DFT results

* Si(100)-(2×1), with one Cl on each dimer atom, etch step (*Si)2(*SiCl)Si• + CHF3(g) → (*Si)2(*SiCl)SiF + CHF2(g) (the dangling bond taking F from CHF3), 1.18 nm² cell: r2SCAN+rVV10 (remark: its k-points omit Γ, so the gap may be too wide) slab HOMO energy vs. vacuum before the reaction step -6.07 eV, slab conduction band minimum (CBM) including surface states, relative to vacuum, before reaction -4.94 eV, highest occupied energy level of the slab relative to vacuum after the reaction step and removal of any gaseous product -6.27 eV
* non-crystalline SiO2 bearing 4.1 surface OH groups per nm², reaction O-H* + SiH2(NEt2)2 → O-SiH(NEt2)2* + H2 (first ligand exchange), periodic cell with a 1.45 nm² cross section: r2SCAN+rVV10 (remark: one patch of a glass that a learned potential made) slab HOMO energy vs. vacuum before reaction -8.14 eV, lowest unoccupied orbital energy of the unreacted slab on the vacuum scale -1.94 eV, change in outward dipole moment per cell from the initial surface to the transition state 0.24 e Å